Computed values

Compound, Space group, System, Functional, Remark, Result
Ir3Si7, Im-3m, "neutral Si vacancy (next to 3 Ir and 1 Si), 40-atom cell, Ir-rich", r²SCAN, -, defect formation enthalpy ΔH_f 1.37 eV
Pt2Se3Te, P2/m, "neutral Te vacancy, 24-atom cell, from the pure elements", optB86b-vdW, doubtful: it includes the strain energy of another functional's geometry, defect formation enthalpy ΔH_f 1.79 eV
In3GaPAs3, "P3m1, no. 156", "(11-20) slab, thickness t = 4.2 Å", HSE06, -, ionisation energy 5.87 eV
PtCuAl2, "Fm-3m, no. 225", "point defect Pt_{Al} (q = 0), 32-site supercell", r²SCAN, -, mean outward relaxation of the nearest neighbours around the defect 0.114 Å; largest host-atom relaxation distance 0.166 Å